Computed values

At the PBEsol on r²SCAN+rVV10 geometries level, a free-standing (111) slab of monoclinic (P21/c) Hf0.5Zr0.5O2 with 6 cation layers (Hf and Zr in alternate planes, bare, doped with 2 La for Hf and 1 O vacancy per 49 Å² cell, dopants in the outermost cation layer) (remark: the same calculation in r2SCAN+rVV10 missed its lab check) shows a seg. energy w.r.t. mid-film (negative means favorable) of -1.531 eV per La. According to r²SCAN+rVV10, monoclinic (P21/c) ZrO2 with Al on 12.5% of the cation sites and compensating vacancies on 3.12% of the O sites, with the dopants filling adjacent cation planes in turn, normal to the polar phase's c axis (stress-free, Zr28Al4O62 cell) (remark: the monoclinic phase is strongly distorted) has a ρ of 5.504 g/cc and an effective infrared-active mode frequency of 345 cm^-1. According to r²SCAN with half a core hole, an O atom (neighbours Zn at 2.10 Å (which has 5 O), In at 2.19 Å (5 O), In at 2.21 Å (5 O), In at 2.48 Å (6 O), In at 2.53 Å (6 O)) in amorphous In-Ga-Zn oxide (In:Ga:Zn = 2:1:3) (defect-free, quenched sample 7, 1 eV broadening, energy scale calibrated to ZnO's measured peak) (remark: such values missed their lab check; a learned potential made the glass) has an O K-edge absorption onset at a cross section of 0.25 Mb of 531.42 eV, a normalized first moment of the O K-edge XAS spectrum over 528–548 eV of 537.93 eV, a photon energy of the 1st of 2 absorption maxima at the oxygen K edge of 533.2 eV and an O K-edge XAS peak position (peak 2 of 2) of 538.1 eV. At the r²SCAN on HSE06 geometries level, a defect pair of Zr at the Al position and Zr at the Al position (ZrAl–ZrAl) in α-alumina (charge +1, spin 1/2, about D3 symmetry, nucleus: O with 2 Al at 1.86 Å and 2 Zr at 2.16 Å, 2.16 Å from the atom with the most spin, mean of 3 alike) (remark: in a test radical the isotropic part was over 25% off the all-electron value) shows an a_iso(¹⁷O) of -11.2 MHz and an anisotropic part b of the ¹⁷O hyperfine interaction (A∥ = a_iso + 2b) of -5.55 MHz.